Calculated properties

FeZrSbO6 (space group P312) by r²SCAN+U => hydrostatic pressure coefficient of the energy gap -0.3 meV/GPa, calculated band-gap deformation potential dE_g/d ln V 0.05 eV, calculated dE_g^dir/d ln V 0.08 eV, logarithmic volume derivative of the magnetic moment 0.04, bulk modulus B 204 GPa
BiGaF6 (space group R-3) by DFT-r2SCAN => hydrostatic pressure coefficient of the energy gap 27.2 meV/GPa, calculated band-gap deformation potential dE_g/d ln V -0.47 eV, calculated dE_g^dir/d ln V -0.30 eV, bulk modulus B 17.4 GPa
FeSeS (space group P2_13) by DFT-r2SCAN => hydrostatic pressure coefficient of the energy gap -15.0 meV/GPa, calculated band-gap deformation potential dE_g/d ln V 2.07 eV, calculated dE_g^dir/d ln V 1.76 eV, bulk modulus B 138 GPa
Ba3TeSe2 (space group P-3m1) by r²SCAN+rVV10 => hydrostatic pressure coefficient of the energy gap -51.3 meV/GPa, calculated band-gap deformation potential dE_g/d ln V 1.93 eV, calculated dE_g^dir/d ln V 2.01 eV, bulk modulus B 37.6 GPa
KPdPS4 (space group P42/mnm) by r²SCAN+rVV10 => hydrostatic pressure coefficient of the energy gap -40.7 meV/GPa, calculated band-gap deformation potential dE_g/d ln V 0.74 eV, calculated dE_g^dir/d ln V 1.03 eV, bulk modulus B 18.1 GPa
Dy2S3 (space group Pnma) by DFT-r2SCAN (remark: 4f levels left out) => hydrostatic pressure coefficient of the energy gap -25.6 meV/GPa, calculated band-gap deformation potential dE_g/d ln V 2.22 eV, calculated dE_g^dir/d ln V 2.48 eV, bulk modulus B 86.6 GPa
PtS2O6F2 (space group P-3) by r²SCAN+rVV10 => hydrostatic pressure coefficient of the energy gap -19.1 meV/GPa, calculated band-gap deformation potential dE_g/d ln V 0.45 eV, calculated dE_g^dir/d ln V -0.54 eV, logarithmic volume derivative of the magnetic moment 0.00, bulk modulus B 23.4 GPa
HgIn2S4 (space group Fd-3m) by DFT-r2SCAN => hydrostatic pressure coefficient of the energy gap 73.1 meV/GPa, calculated band-gap deformation potential dE_g/d ln V -5.29 eV, calculated dE_g^dir/d ln V -6.06 eV, bulk modulus B 72.4 GPa
C10H8CoN14 (space group C2/c) by r²SCAN+rVV10 => hydrostatic pressure coefficient of the energy gap -47.0 meV/GPa, calculated band-gap deformation potential dE_g/d ln V 0.99 eV, calculated dE_g^dir/d ln V 0.87 eV, logarithmic volume derivative of the magnetic moment -0.02, bulk modulus B 21.0 GPa
La2ZnPtO6 (space group R-3) by DFT-r2SCAN => hydrostatic pressure coefficient of the energy gap 20.9 meV/GPa, calculated band-gap deformation potential dE_g/d ln V -3.56 eV, calculated dE_g^dir/d ln V -3.56 eV, bulk modulus B 170 GPa
Rb3VO3S (space group P2_1/m) by DFT-r2SCAN => hydrostatic pressure coefficient of the energy gap 28.3 meV/GPa, calculated band-gap deformation potential dE_g/d ln V -0.67 eV, calculated dE_g^dir/d ln V -0.55 eV, bulk modulus B 23.5 GPa
CoSnO3 (space group R3c) by r²SCAN+U => hydrostatic pressure coefficient of the energy gap 19.9 meV/GPa, calculated band-gap deformation potential dE_g/d ln V -3.80 eV, calculated dE_g^dir/d ln V -3.92 eV, logarithmic volume derivative of the magnetic moment 0.08, bulk modulus B 191 GPa
C18H12Br2 (space group P2_1/c) by r²SCAN+rVV10 => hydrostatic pressure coefficient of the energy gap -133 meV/GPa, calculated band-gap deformation potential dE_g/d ln V 1.77 eV, calculated dE_g^dir/d ln V 1.74 eV, bulk modulus B 13.3 GPa
Sb2OF8 (space group C2/m) by r²SCAN+rVV10 => hydrostatic pressure coefficient of the energy gap -35.0 meV/GPa, calculated band-gap deformation potential dE_g/d ln V 0.33 eV, calculated dE_g^dir/d ln V 0.32 eV, bulk modulus B 9.3 GPa
RbCdB3O6 (space group C2/c) by DFT-r2SCAN => hydrostatic pressure coefficient of the energy gap 74.0 meV/GPa, calculated band-gap deformation potential dE_g/d ln V -3.02 eV, calculated dE_g^dir/d ln V -3.49 eV, bulk modulus B 40.8 GPa
ThSe2Br2 (space group C2/m) by r²SCAN+rVV10 => hydrostatic pressure coefficient of the energy gap -198 meV/GPa, calculated band-gap deformation potential dE_g/d ln V 3.20 eV, calculated dE_g^dir/d ln V 2.87 eV, bulk modulus B 16.1 GPa